We ran DD-PBE0 on HSE06 geometries on S_O–Nb_Hf in monoclinic HfO₂ (charge -1, spin 1, on the O site with 3 Hf at a mean 2.08 Å, about C1 symmetry, nucleus: O with 3 Hf at 2.12 to 2.23 Å and 1 Nb at 2.17 Å, 2.17 Å from the atom with the most spin) and found that its a_iso(¹⁷O) is -0.56 MHz, its anisotropic ¹⁷O hyperfine coupling constant b (A∥ = a + 2b) is -2.31 MHz and its spin-up minus spin-down electron count in the atom's Voronoi cell is 0.071 electrons.
When the point defect Pt_Zr in monoclinic ZrO₂ (charge +1, spin 1/2, about C1 symmetry, nucleus: O with 1 Pt at 1.96 Å and 2 Zr at 2.06 to 2.18 Å, 2.71 Å from the atom with the most spin) is calculated with PBEsol on HSE06 geometries, the a_iso(¹⁷O) is -3.04 MHz, the anisotropic ¹⁷O hyperfine coupling constant b (A∥ = a + 2b) is -8.59 MHz, the quadrupolar coupling constant χ of oxygen-17 is -7.02 MHz and the spin-up minus spin-down electron count in the atom's Voronoi cell is 0.056 electrons.
We ran HSE06 on Mg on Al's site next to Mg on Al's site in α-Al2O3 [R-3c] (charge 0, spin 1, about Ci symmetry, nucleus: O with 3 Al at 1.82 to 1.94 Å and 1 Mg at 1.94 Å, 2.86 Å from the atom with the most spin, mean of 2 alike) and found that its a_iso(¹⁷O) is -1.12 MHz, its anisotropic ¹⁷O hyperfine coupling constant b (A∥ = a + 2b) is -2.48 MHz, its quadrupolar coupling constant χ of oxygen-17 is 2.51 MHz, its asymmetry parameter η is 0.28, its spin-up minus spin-down electron count in the atom's Voronoi cell is 0.029 electrons and its net s-electron spin within the atom's projector augmented-wave sphere is 0.001 electrons.